DFT results

| formula | symmetry | case | method | remark | result |
|---|---|---|---|---|---|
| Rb2PdAs2 | Cmcm, no. 63 | temperature: 300 | Boltzmann equation in PET-OMAD, on a structure that the potential relaxed and DFT didn't | - | fractional contribution of the wave-like channel to κ_ph at T = 300 K from the BTE using a machine-learning potential (MLP) 17 %; proportion of heat-carrying phonon scattering due to 4-phonon interactions at 300 K (Peierls-Boltzmann equation, machine-learning force field) 20 %; phonon mean free path at 50% cumulative lattice thermal conductivity at 300 K (BTE, machine-learning potential) 7.2 nm |
| Na3AlF6 | R3 | - | r2SCAN+rVV10 | - | total magnetic moment per atom 0.0 μ_B/atom |
| germanium arsenide (GeAs) | R3m, no. 160 | - | optB86b-vdW | - | ΔH_f 0.0 eV/atom |
| orthorhombic thallium(I) iodide | - | - | r2SCAN+rVV10 | without LO-TO splitting | highest optical phonon frequency at Γ 73 1/cm |
| BaSr | Pm-3m | - | r²SCAN | - | mean linear thermal expansion coefficient at 300 K within the full quasi-harmonic approximation (r2SCAN) 25.8 ×10⁻⁶ K⁻¹; magnitude of negative relative to positive mode contributions to the thermal expansion coefficient at 300 K (r2SCAN) 0.0 % |
| PmErIn2Te4 | R-3m, no. 166 | - | PBEsol, Reuss's bound at 300 K | - | PBEsol Reuss bulk modulus K_R at 300 K 30 GPa |
| ordered Ba0.5Sr0.5B2C2 | I422, no. 97 | temperature: 300 | PBEsol | - | lattice thermal conductivity along the most conductive direction at 300 K from the Boltzmann transport equation with PBEsol 23.03 W/(m K); lowest directional lattice thermal conductivity at 300 K (PBEsol) 7.89 W/(m K); anisotropy factor of κ_lat at T = 300 K (maximum/minimum, PBEsol functional) 2.9; directionally averaged isotopically pure lattice thermal conductivity κ_lat at 300 K from the Boltzmann transport equation with the PBEsol functional 19.83 W/(m K); average fractional linewidth Γ/ω at T = 300 K from the phonon BTE with PBEsol force constants 1.1 %; MFP above which phonons contribute half of κ_L at 300 K from the Boltzmann transport equation with PBEsol 20.1 nm |
| Na2PdS2 | Cmc2_1, no. 36 | - | HSE06 | - | theoretical minimum direct energy gap 2.60 eV |